crystal & symmetry & system & theory & remark & result \\
\hline
O4SiTh & I4_1/amd & - & r²SCAN & - & static k value 12.5 \\
HfF4 & P42/m & - & r²SCAN & - & 298 K rms displacement ⟨u_c²⟩^(1/2) of hafnium atoms 0.058 Å; u_rms of Hf perpendicular to c at 298 K 0.056 Å; 298 K rms displacement ⟨u_c²⟩^(1/2) of fluorine atoms 0.096 Å; u_rms of F perpendicular to c at 298 K 0.089 Å \\
MgO5V2 & Cmcm & 600 K & r²SCAN+U & - & wavenumber below which vibrational modes carry 50% of the heat current 69 1/cm; wavenumber below which vibrational modes carry 90% of the heat current 529 1/cm \\
AsO2 & P-1 & at 600 K & r²SCAN+rVV10 & - & wavenumber below which vibrational modes carry 50% of the heat current 51 1/cm; wavenumber below which vibrational modes carry 90% of the heat current 242 1/cm \\
As2SnZn & P-4m2 & - & r²SCAN+SOC & The undoped crystal's own electrons and holes change the coefficient by 10 μV/K or more up to 10¹⁸ per cm³ at 300 K, up to 10¹⁹ at 600 K and up to 10²⁰ at 900 K, and the second set's often at heavier doping and lower temperature too. Those values, of which some even have their sign reversed, hang on the gap, and on giving electrons and holes the same relaxation time. r2SCAN usually makes a gap too narrow. HSE06 gives these bands a gap of 0.42 eV & Seebeck coefficient α at 300 K without doping -164 μV/K; Seebeck coefficient α at 600 K without doping -137 μV/K; Seebeck coefficient α at 900 K without doping -107 μV/K \\
CaLu2O4 & Cmcm & 300 K & r²SCAN & - & phonon frequency at 50% of cumulative κ_lat (grain size 100 nm) 92 1/cm; phonon frequency at 90% of cumulative κ_lat (grain size 100 nm) 233 1/cm \\
Ba2LaO6Ru & C2/m & - & r²SCAN and HSE06 & - & maximum polar LO phonon wavenumber 697 1/cm \\
WC-type NNb & - & - & r²SCAN & - & average self-force constant of Nb 448 N/m; average self-force constant of N 234 N/m \\
InSnTe & R-3m & conduction electrons & HSE06+SOC & - & 300 K Seebeck coefficient when doped to 1e+18 carriers per cubic centimeter -132 μV/K; 300 K Seebeck coefficient when doped to 1e+19 carriers per cubic centimeter -47 μV/K; 300 K Seebeck coefficient when doped to 1e+20 carriers per cubic centimeter -76 μV/K \\
GeRhTa & F-43m & - & r²SCAN & - & cv at 298 K 0.196 kJ/(kg K) \\
ErP & Fm-3m & - & HSE06 & - & number density of carriers of each sign without doping at 300 K 2.4e+20 per cm³; number density of carriers of each sign without doping at 600 K 2.5e+20 per cm³; number density of carriers of each sign without doping at 900 K 2.7e+20 per cm³ \\
Ba8Al10O5(BO3)12 & P-1 & - & r²SCAN & - & electronic contribution to the dielectric constant 2.77; ionic part of the relative permittivity 5.32; RI 1.66; birefringence δ 0.056; sub-gap reflectivity R 0.062; electronic polarizability αe 82.2 Å³ per formula unit \\